compound; symmetry; system; theory; remark; result
ordered Sn0.25Si0.75; Fmm2; -; PET-MAD-S 1.6 (machine-learned potential); -; lowest optical-branch frequency at the BZ center (negative for an imaginary mode) 111.9 cm⁻¹
ordered Sc0.6In0.4N; C2/m; -; RPBE; -; volume 12 A^3/atom
SnGe3Se2Te2; C2/m; -; MACE-MPA-0 (machine-learned potential); -; lowest optical-branch frequency at the BZ center (negative for an imaginary mode) -67.90 cm⁻¹
B2 MnNi; Pm-3m; -; LDA; -; "DOS near E_F (about ±0.2 eV) 0.930 states/eV per atom; Fermi-surface average of v_F 3.066 10⁵ m/s; spin polarisation of the electronic states near the Fermi level -46.34 %; highest spin magnetic moment among all atomic sites 3.180 Bohr magnetons"
NbNaSe2; P63/mmc; -; PBEsol; doubtful; static dielectric constant κ 15
CrTi2Hf2C5; R-3m; +1% biaxial strain in the (0001) plane; PBEsol; -; out-of-plane strain ε_⊥ for the (0001) orientation -0.606 %
ScSbSeTe2; -; sheet, +1.2% biaxial strain in its plane; HSE06; doubtful; E_vac − E_VBM 6.2 eV
Sn2LiC4; Amm2; -; PBE; -; volume 16 A^3/atom